Y2Pt3InGa4 (No. 115)
functional: r²SCAN
spectral reflectance R(λ) at 450 nm: 44 %
spectral reflectance R(λ) at 550 nm: 49 %
spectral reflectance R(λ) at 633 nm: 53 %
spectral reflectance R(λ) at 650 nm: 54 %

Ca3AgAl3 (No. 12)
functional: r²SCAN
spectral reflectance R(λ) at 450 nm: 55 %
spectral reflectance R(λ) at 550 nm: 61 %
spectral reflectance R(λ) at 633 nm: 61 %
spectral reflectance R(λ) at 650 nm: 62 %

quadruple perovskite HoCu3Mn4O12
functional: r2SCAN+U
spectral reflectance R(λ) at 450 nm: 28 %
spectral reflectance R(λ) at 550 nm: 22 %
spectral reflectance R(λ) at 633 nm: 24 %
spectral reflectance R(λ) at 650 nm: 25 %

MgZr2Pt (No. 99)
functional: r²SCAN
spectral reflectance R(λ) at 450 nm: 58 %
spectral reflectance R(λ) at 550 nm: 59 %
spectral reflectance R(λ) at 633 nm: 60 %
spectral reflectance R(λ) at 650 nm: 60 %

AuZnAl4 (No. 123)
functional: r²SCAN
spectral reflectance R(λ) at 450 nm: 66 %
spectral reflectance R(λ) at 550 nm: 52 %
spectral reflectance R(λ) at 633 nm: 42 %
spectral reflectance R(λ) at 650 nm: 41 %

Sc2PtAu6 (No. 12)
functional: r²SCAN
spectral reflectance R(λ) at 450 nm: 47 %
spectral reflectance R(λ) at 550 nm: 51 %
spectral reflectance R(λ) at 633 nm: 51 %
spectral reflectance R(λ) at 650 nm: 52 %

ZrNi2Pt (I-4m2)
functional: r²SCAN
spectral reflectance R(λ) at 450 nm: 58 %
spectral reflectance R(λ) at 550 nm: 56 %
spectral reflectance R(λ) at 633 nm: 51 %
spectral reflectance R(λ) at 650 nm: 51 %

Sr2IrAu3Ga4 (No. 115)
functional: r²SCAN
spectral reflectance R(λ) at 450 nm: 54 %
spectral reflectance R(λ) at 550 nm: 62 %
spectral reflectance R(λ) at 633 nm: 68 %
spectral reflectance R(λ) at 650 nm: 69 %

Ra4Au3 (No. 12)
functional: r²SCAN
spectral reflectance R(λ) at 450 nm: 61 %
spectral reflectance R(λ) at 550 nm: 62 %
spectral reflectance R(λ) at 633 nm: 62 %
spectral reflectance R(λ) at 650 nm: 62 %

Ti2Co2Pt (No. 127)
functional: r²SCAN
spectral reflectance R(λ) at 450 nm: 57 %
spectral reflectance R(λ) at 550 nm: 54 %
spectral reflectance R(λ) at 633 nm: 55 %
spectral reflectance R(λ) at 650 nm: 55 %

BaPtAgBi2 (No. 129)
functional: r2SCAN+rVV10
spectral reflectance R(λ) at 450 nm: 44 %
spectral reflectance R(λ) at 550 nm: 43 %
spectral reflectance R(λ) at 633 nm: 39 %
spectral reflectance R(λ) at 650 nm: 39 %

Y3Pd2Au3 (P-62m)
functional: r²SCAN
spectral reflectance R(λ) at 450 nm: 46 %
spectral reflectance R(λ) at 550 nm: 42 %
spectral reflectance R(λ) at 633 nm: 54 %
spectral reflectance R(λ) at 650 nm: 55 %

Y5RhZn4 (No. 123)
functional: r²SCAN
spectral reflectance R(λ) at 450 nm: 46 %
spectral reflectance R(λ) at 550 nm: 45 %
spectral reflectance R(λ) at 633 nm: 49 %
spectral reflectance R(λ) at 650 nm: 50 %

Ca3Ag2In9 (No. 71)
functional: r²SCAN
spectral reflectance R(λ) at 450 nm: 66 %
spectral reflectance R(λ) at 550 nm: 65 %
spectral reflectance R(λ) at 633 nm: 65 %
spectral reflectance R(λ) at 650 nm: 65 %

Ba2Ag4Zn3Sn (No. 115)
functional: r²SCAN
spectral reflectance R(λ) at 450 nm: 70 %
spectral reflectance R(λ) at 550 nm: 73 %
spectral reflectance R(λ) at 633 nm: 71 %
spectral reflectance R(λ) at 650 nm: 73 %

Mg5WRh6 (No. 71)
functional: r²SCAN
spectral reflectance R(λ) at 450 nm: 56 %
spectral reflectance R(λ) at 550 nm: 56 %
spectral reflectance R(λ) at 633 nm: 55 %
spectral reflectance R(λ) at 650 nm: 55 %

zinc-blende chromium(III) nitride
functional: r²SCAN
spectral reflectance R(λ) at 450 nm: 59 %
spectral reflectance R(λ) at 550 nm: 52 %
spectral reflectance R(λ) at 633 nm: 56 %
spectral reflectance R(λ) at 650 nm: 59 %

IrCuSn4 (No. 140)
functional: r²SCAN
spectral reflectance R(λ) at 450 nm: 59 %
spectral reflectance R(λ) at 550 nm: 60 %
spectral reflectance R(λ) at 633 nm: 59 %
spectral reflectance R(λ) at 650 nm: 60 %

Sc2CoNiGa4 (No. 38)
functional: r²SCAN
spectral reflectance R(λ) at 450 nm: 49 %
spectral reflectance R(λ) at 550 nm: 50 %
spectral reflectance R(λ) at 633 nm: 54 %
spectral reflectance R(λ) at 650 nm: 55 %

Na2Au2Zn (Immm)
functional: r²SCAN
spectral reflectance R(λ) at 450 nm: 59 %
spectral reflectance R(λ) at 550 nm: 60 %
spectral reflectance R(λ) at 633 nm: 70 %
spectral reflectance R(λ) at 650 nm: 72 %

Ta2NbAl (No. 123)
functional: r²SCAN
spectral reflectance R(λ) at 450 nm: 60 %
spectral reflectance R(λ) at 550 nm: 59 %
spectral reflectance R(λ) at 633 nm: 57 %
spectral reflectance R(λ) at 650 nm: 57 %

V6PdGa (No. 200)
functional: r²SCAN
spectral reflectance R(λ) at 450 nm: 58 %
spectral reflectance R(λ) at 550 nm: 64 %
spectral reflectance R(λ) at 633 nm: 63 %
spectral reflectance R(λ) at 650 nm: 64 %

YCu2Zn5 (Immm)
functional: r²SCAN
spectral reflectance R(λ) at 450 nm: 55 %
spectral reflectance R(λ) at 550 nm: 68 %
spectral reflectance R(λ) at 633 nm: 75 %
spectral reflectance R(λ) at 650 nm: 76 %

Sr2ZrIr4Ge3 (No. 115)
functional: r²SCAN
spectral reflectance R(λ) at 450 nm: 44 %
spectral reflectance R(λ) at 550 nm: 39 %
spectral reflectance R(λ) at 633 nm: 47 %
spectral reflectance R(λ) at 650 nm: 48 %